First-principles data

PET-MAD-S 1.6 (machine-learned potential) gives CsRbLi3I5 (Cm) a transverse wave speed c<sub>T</sub> in a polycrystalline solid of 1.240 km/s and a Θ<sub>D</sub> (elastic) of 123.0 K.
DFT-PBEsol predicts that tetragonal Pd<sub>4</sub>NiAu (P4/mmm, #123) has a transverse wave speed c<sub>T</sub> in a polycrystalline solid of 2.185 km/s and a Θ<sub>D</sub> (elastic) of 301.5 K.
PET-OMat-S (machine-learned potential) gives rhombohedral Rb<sub>3</sub>Sc<sub>2</sub>AlSb<sub>3</sub>H<sub>3</sub> (R3, #146) a transverse wave speed c<sub>T</sub> in a polycrystalline solid of 1.467 km/s and a Θ<sub>D</sub> (elastic) of 156.6 K.
DFT-PBEsol gives orthorhombic ordered Zn<sub>0.25</sub>Cd<sub>0.75</sub>Se<sub>0.5</sub>Te<sub>0.5</sub> (Cmm2, #35) a transverse wave speed c<sub>T</sub> in a polycrystalline solid of 1.702 km/s and a Θ<sub>D</sub> (elastic) of 184.4 K.
MACE-MPA-0 (machine-learned potential) predicts that orthorhombic ordered In<sub>0.6</sub>Al<sub>0.4</sub>P<sub>0.6</sub>Sb<sub>0.4</sub> (Imm2, #44) has a transverse wave speed c<sub>T</sub> in a polycrystalline solid of 2.414 km/s and a Θ<sub>D</sub> (elastic) of 267.9 K.
DFT-PBEsol gives tetragonal MoAu<sub>6</sub>Zn (P4/mmm, #123) a transverse wave speed c<sub>T</sub> in a polycrystalline solid of 1.145 km/s and a Θ<sub>D</sub> (elastic) of 151.8 K.
DFT-PBEsol predicts that AgAuCd2Ga2Te6 (P1) (remark: doubtful: it relaxed to a cell whose proportions differ from the given one's by over 8%) has a transverse wave speed c<sub>T</sub> in a polycrystalline solid of 1.605 km/s and a Θ<sub>D</sub> (elastic) of 170.6 K.
SevenNet-l3i5 (machine-learned potential) gives monoclinic LaLuTa<sub>2</sub>O<sub>8</sub> (C2, #5) a transverse wave speed c<sub>T</sub> in a polycrystalline solid of 2.635 km/s and a Θ<sub>D</sub> (elastic) of 373.1 K.
hybrid DFT (HSE06) gives TaIrPtNi (Pmmm) a transverse wave speed c<sub>T</sub> in a polycrystalline solid of 2.827 km/s and a Θ<sub>D</sub> (elastic) of 388.1 K.
DFT-PBEsol predicts that triclinic KLaIn<sub>2</sub>I<sub>5</sub>Cl (P1, #1) has a transverse wave speed c<sub>T</sub> in a polycrystalline solid of 0.766 km/s and a Θ<sub>D</sub> (elastic) of 73.07 K.
DFT-PBEsol gives orthorhombic GeSi<sub>3</sub>C<sub>3</sub>Sn (Amm2, #38) a transverse wave speed c<sub>T</sub> in a polycrystalline solid of 4.226 km/s and a Θ<sub>D</sub> (elastic) of 581.1 K.
PET-OMat-S (machine-learned potential) predicts that triclinic ordered KCaI<sub>0.5</sub>Br<sub>2.5</sub> (P1, #1) has a transverse wave speed c<sub>T</sub> in a polycrystalline solid of 1.273 km/s and a Θ<sub>D</sub> (elastic) of 125.6 K.